{"formula": "AlZnSr2", "sg": "R3m", "xc": "DFT-r2SCAN", "ωp,mid/ωp,max (principal values)": 0.94, "solar absorptance of a flat surface [%]": 38, "T_vis (daylight, 10 nm thick film) [%]": 52, "plasmonic quality factor −ε1/ε2 at 633 nm": 1.02, "optical reflectivity at a wavelength of 633 nm [%]": 65, "difference in reflectivity between polarization directions at a wavelength of 633 nm [points]": 11}
{"formula": "Rh2YSi", "sg": "P6_3/mmc", "xc": "DFT-r2SCAN", "ωp,mid/ωp,max (principal values)": 0.37, "solar absorptance of a flat surface [%]": 38, "T_vis (daylight, 200 nm thick film) [%]": 0.00, "plasmonic quality factor −ε1/ε2 at 555 nm": 0.16, "optical reflectivity at a wavelength of 555 nm [%]": 59, "difference in reflectivity between polarization directions at a wavelength of 555 nm [points]": 11}
{"formula": "Ti3Mo2", "sg": "I4/mmm", "xc": "r2SCAN+rVV10", "ωp,mid/ωp,max (principal values)": 1, "solar absorptance of a flat surface [%]": 36, "T_vis (daylight, 10 nm thick film) [%]": 20, "plasmonic quality factor −ε1/ε2 at 633 nm": 0.10, "optical reflectivity at a wavelength of 633 nm [%]": 59, "difference in reflectivity between polarization directions at a wavelength of 633 nm [points]": 6}
{"formula": "Ni2CoSc4", "sg": "I4/mmm", "xc": "DFT-r2SCAN", "ωp,mid/ωp,max (principal values)": 1, "solar absorptance of a flat surface [%]": 47, "T_vis (daylight, 200 nm thick film) [%]": 0.00, "plasmonic quality factor −ε1/ε2 at 555 nm": 0.00, "optical reflectivity at a wavelength of 555 nm [%]": 41, "difference in reflectivity between polarization directions at a wavelength of 555 nm [points]": 0}
{"formula": "NiTaAs", "sg": "Pnma", "xc": "DFT-r2SCAN", "ωp,mid/ωp,max (principal values)": 0.94, "solar absorptance of a flat surface [%]": 46, "T_vis (daylight, 10 nm thick film) [%]": 25, "plasmonic quality factor −ε1/ε2 at 633 nm": 0.00, "optical reflectivity at a wavelength of 633 nm [%]": 49, "difference in reflectivity between polarization directions at a wavelength of 633 nm [points]": 5}
{"formula": "W3B2", "sg": "I4_1/amd", "xc": "DFT-r2SCAN", "ωp,mid/ωp,max (principal values)": 1, "solar absorptance of a flat surface [%]": 35, "T_vis (daylight, 200 nm thick film) [%]": 0.00, "plasmonic quality factor −ε1/ε2 at 555 nm": 0.21, "optical reflectivity at a wavelength of 555 nm [%]": 60, "difference in reflectivity between polarization directions at a wavelength of 555 nm [points]": 6}
{"formula": "Ba2ZnIn7", "sg": "P-4m2", "xc": "r2SCAN+rVV10", "ωp,mid/ωp,max (principal values)": 1, "solar absorptance of a flat surface [%]": 39, "T_vis (daylight, 10 nm thick film) [%]": 17, "plasmonic quality factor −ε1/ε2 at 633 nm": 0.03, "optical reflectivity at a wavelength of 633 nm [%]": 58, "difference in reflectivity between polarization directions at a wavelength of 633 nm [points]": 0}
{"formula": "Zr3Sc2N4", "sg": "P-3m1", "xc": "DFT-r2SCAN", "ωp,mid/ωp,max (principal values)": 1, "solar absorptance of a flat surface [%]": 49, "T_vis (daylight, 10 nm thick film) [%]": 57, "plasmonic quality factor −ε1/ε2 at 633 nm": 0.31, "optical reflectivity at a wavelength of 633 nm [%]": 45, "difference in reflectivity between polarization directions at a wavelength of 633 nm [points]": 21}
{"formula": "Sc2SbTe", "sg": "P6_3/mmc", "xc": "DFT-r2SCAN", "ωp,mid/ωp,max (principal values)": 1, "solar absorptance of a flat surface [%]": 60, "T_vis (daylight, 10 nm thick film) [%]": 43, "plasmonic quality factor −ε1/ε2 at 633 nm": 0.00, "optical reflectivity at a wavelength of 633 nm [%]": 34, "difference in reflectivity between polarization directions at a wavelength of 633 nm [points]": 2}
{"formula": "body-centered cubic Mo", "xc": "DFT-r2SCAN", "ωp,mid/ωp,max (principal values)": 1, "solar absorptance of a flat surface [%]": 34, "T_vis (daylight, 200 nm thick film) [%]": 0.00, "plasmonic quality factor −ε1/ε2 at 555 nm": 0.00, "optical reflectivity at a wavelength of 555 nm [%]": 59, "difference in reflectivity between polarization directions at a wavelength of 555 nm [points]": 0}
{"formula": "Sc3IrO", "sg": "Cmcm", "xc": "DFT-r2SCAN", "ωp,mid/ωp,max (principal values)": 0.95, "solar absorptance of a flat surface [%]": 50, "T_vis (daylight, 10 nm thick film) [%]": 38, "plasmonic quality factor −ε1/ε2 at 633 nm": 0.06, "optical reflectivity at a wavelength of 633 nm [%]": 48, "difference in reflectivity between polarization directions at a wavelength of 633 nm [points]": 20}
{"formula": "WV7", "sg": "R-3m", "xc": "DFT-r2SCAN", "ωp,mid/ωp,max (principal values)": 0.99, "solar absorptance of a flat surface [%]": 36, "T_vis (daylight, 10 nm thick film) [%]": 19, "plasmonic quality factor −ε1/ε2 at 633 nm": 0.00, "optical reflectivity at a wavelength of 633 nm [%]": 53, "difference in reflectivity between polarization directions at a wavelength of 633 nm [points]": 0}
{"formula": "Bi3Sr7O2", "sg": "I4/mmm", "xc": "DFT-r2SCAN", "ωp,mid/ωp,max (principal values)": 1, "solar absorptance of a flat surface [%]": 72, "T_vis (daylight, 10 nm thick film) [%]": 69, "plasmonic quality factor −ε1/ε2 at 633 nm": 0.00, "optical reflectivity at a wavelength of 633 nm [%]": 22, "difference in reflectivity between polarization directions at a wavelength of 633 nm [points]": 1}
{"formula": "Ir8YSr3", "sg": "R3m", "xc": "DFT-r2SCAN", "ωp,mid/ωp,max (principal values)": 1, "solar absorptance of a flat surface [%]": 32, "T_vis (daylight, 10 nm thick film) [%]": 15, "plasmonic quality factor −ε1/ε2 at 633 nm": 0.44, "optical reflectivity at a wavelength of 633 nm [%]": 71, "difference in reflectivity between polarization directions at a wavelength of 633 nm [points]": 2}
{"formula": "Ta2B", "sg": "I4/mcm", "xc": "DFT-r2SCAN", "ωp,mid/ωp,max (principal values)": 0.61, "solar absorptance of a flat surface [%]": 44, "T_vis (daylight, 10 nm thick film) [%]": 20.6, "plasmonic quality factor −ε1/ε2 at 555 nm": 0.00, "optical reflectivity at a wavelength of 555 nm [%]": 50, "difference in reflectivity between polarization directions at a wavelength of 555 nm [points]": 9}
{"formula": "PaN", "sg": "Fm-3m", "xc": "DFT-r2SCAN", "ωp,mid/ωp,max (principal values)": 1, "solar absorptance of a flat surface [%]": 48, "T_vis (daylight, 10 nm thick film) [%]": 44, "plasmonic quality factor −ε1/ε2 at 532 nm": 0.267, "optical reflectivity at a wavelength of 532 nm [%]": 43, "difference in reflectivity between polarization directions at a wavelength of 532 nm [points]": 0}
{"formula": "Ti5In2Sb", "sg": "I4/mmm", "xc": "DFT-r2SCAN", "ωp,mid/ωp,max (principal values)": 1, "solar absorptance of a flat surface [%]": 43, "T_vis (daylight, 10 nm thick film) [%]": 25, "plasmonic quality factor −ε1/ε2 at 633 nm": 0.09, "optical reflectivity at a wavelength of 633 nm [%]": 58, "difference in reflectivity between polarization directions at a wavelength of 633 nm [points]": 3}
{"formula": "BiMgCa", "sg": "I4/mmm", "xc": "r2SCAN+rVV10", "ωp,mid/ωp,max (principal values)": 0.90, "solar absorptance of a flat surface [%]": 56, "T_vis (daylight, 10 nm thick film) [%]": 25, "plasmonic quality factor −ε1/ε2 at 633 nm": 0.00, "optical reflectivity at a wavelength of 633 nm [%]": 45, "difference in reflectivity between polarization directions at a wavelength of 633 nm [points]": 1}
{"formula": "GeTe2", "sg": "P-3m1", "xc": "DFT-r2SCAN", "ωp,mid/ωp,max (principal values)": 0.87, "solar absorptance of a flat surface [%]": 17, "T_vis (daylight, 10 nm thick film) [%]": 32, "plasmonic quality factor −ε1/ε2 at 633 nm": 3.45, "optical reflectivity at a wavelength of 633 nm [%]": 89, "difference in reflectivity between polarization directions at a wavelength of 633 nm [points]": 6}
{"formula": "TaTiN", "sg": "P4/nmm", "xc": "DFT-r2SCAN", "ωp,mid/ωp,max (principal values)": 1, "solar absorptance of a flat surface [%]": 39, "T_vis (daylight, 10 nm thick film) [%]": 29, "plasmonic quality factor −ε1/ε2 at 633 nm": 0.54, "optical reflectivity at a wavelength of 633 nm [%]": 65, "difference in reflectivity between polarization directions at a wavelength of 633 nm [points]": 5}
{"formula": "D019 Fe3Ge", "sg": "P6_3/mmc", "xc": "DFT-r2SCAN", "ωp,mid/ωp,max (principal values)": 0.82, "solar absorptance of a flat surface [%]": 40, "T_vis (daylight, 10 nm thick film) [%]": 21.3, "plasmonic quality factor −ε1/ε2 at 555 nm": 0.00, "optical reflectivity at a wavelength of 555 nm [%]": 54, "difference in reflectivity between polarization directions at a wavelength of 555 nm [points]": 1}
{"formula": "Zr3C2S", "sg": "P6_3/mmc", "xc": "DFT-r2SCAN", "ωp,mid/ωp,max (principal values)": 1, "solar absorptance of a flat surface [%]": 49, "T_vis (daylight, 10 nm thick film) [%]": 36, "plasmonic quality factor −ε1/ε2 at 633 nm": 0.01, "optical reflectivity at a wavelength of 633 nm [%]": 50, "difference in reflectivity between polarization directions at a wavelength of 633 nm [points]": 4}
{"formula": "W4Mo", "sg": "I4/m", "xc": "DFT-r2SCAN", "ωp,mid/ωp,max (principal values)": 1, "solar absorptance of a flat surface [%]": 38, "T_vis (daylight, 200 nm thick film) [%]": 0.00, "plasmonic quality factor −ε1/ε2 at 555 nm": 0.00, "optical reflectivity at a wavelength of 555 nm [%]": 57, "difference in reflectivity between polarization directions at a wavelength of 555 nm [points]": 0}
{"formula": "NdPtGa3", "sg": "I-4m2", "xc": "DFT-r2SCAN", "ωp,mid/ωp,max (principal values)": 0.94, "solar absorptance of a flat surface [%]": 43, "T_vis (daylight, 10 nm thick film) [%]": 28, "plasmonic quality factor −ε1/ε2 at 300 nm": 0.04, "optical reflectivity at a wavelength of 300 nm [%]": 45, "difference in reflectivity between polarization directions at a wavelength of 300 nm [points]": 1}
{"formula": "Bi2In2Ca", "sg": "P6_3/mmc", "xc": "DFT-r2SCAN", "remark": "only rough, in a semimetal", "ωp,mid/ωp,max (principal values)": 0.80}
{"formula": "Sm2Co3Ga9", "sg": "Cmcm", "xc": "DFT-r2SCAN", "ωp,mid/ωp,max (principal values)": 0.96, "solar absorptance of a flat surface [%]": 46, "T_vis (daylight, 10 nm thick film) [%]": 17, "plasmonic quality factor −ε1/ε2 at 633 nm": 0.00, "optical reflectivity at a wavelength of 633 nm [%]": 55, "difference in reflectivity between polarization directions at a wavelength of 633 nm [points]": 5}
{"formula": "Al9Mn3Sr", "sg": "C2/m", "xc": "DFT-r2SCAN", "ωp,mid/ωp,max (principal values)": 0.98, "solar absorptance of a flat surface [%]": 38, "T_vis (daylight, 200 nm thick film) [%]": 0.00, "plasmonic quality factor −ε1/ε2 at 555 nm": 0.09, "optical reflectivity at a wavelength of 555 nm [%]": 58, "difference in reflectivity between polarization directions at a wavelength of 555 nm [points]": 4}
{"formula": "Hf2S", "sg": "Pnnm", "xc": "DFT-r2SCAN", "ωp,mid/ωp,max (principal values)": 0.46, "solar absorptance of a flat surface [%]": 45, "T_vis (daylight, 10 nm thick film) [%]": 22, "plasmonic quality factor −ε1/ε2 at 633 nm": 0.00, "optical reflectivity at a wavelength of 633 nm [%]": 51, "difference in reflectivity between polarization directions at a wavelength of 633 nm [points]": 3}
{"formula": "Ag2Pd5Th", "sg": "I4/mmm", "xc": "DFT-r2SCAN", "ωp,mid/ωp,max (principal values)": 0.71, "solar absorptance of a flat surface [%]": 43, "T_vis (daylight, 10 nm thick film) [%]": 20, "plasmonic quality factor −ε1/ε2 at 633 nm": 0.00, "optical reflectivity at a wavelength of 633 nm [%]": 54, "difference in reflectivity between polarization directions at a wavelength of 633 nm [points]": 4}
{"formula": "Ga7Pt4Tb3", "sg": "C2/m", "xc": "DFT-r2SCAN", "ωp,mid/ωp,max (principal values)": 0.66, "solar absorptance of a flat surface [%]": 36, "T_vis (daylight, 10 nm thick film) [%]": 23, "plasmonic quality factor −ε1/ε2 at 633 nm": 0.34, "optical reflectivity at a wavelength of 633 nm [%]": 62, "difference in reflectivity between polarization directions at a wavelength of 633 nm [points]": 3}
{"formula": "Sc3AlSi2", "sg": "Immm", "xc": "DFT-r2SCAN", "ωp,mid/ωp,max (principal values)": 0.69, "solar absorptance of a flat surface [%]": 50, "T_vis (daylight, 10 nm thick film) [%]": 32, "plasmonic quality factor −ε1/ε2 at 633 nm": 0.00, "optical reflectivity at a wavelength of 633 nm [%]": 48, "difference in reflectivity between polarization directions at a wavelength of 633 nm [points]": 13}
{"formula": "AlMgY3", "sg": "Cmcm", "xc": "DFT-r2SCAN", "ωp,mid/ωp,max (principal values)": 0.83, "solar absorptance of a flat surface [%]": 46, "T_vis (daylight, 200 nm thick film) [%]": 0.00, "plasmonic quality factor −ε1/ε2 at 555 nm": 0.07, "optical reflectivity at a wavelength of 555 nm [%]": 54, "difference in reflectivity between polarization directions at a wavelength of 555 nm [points]": 2}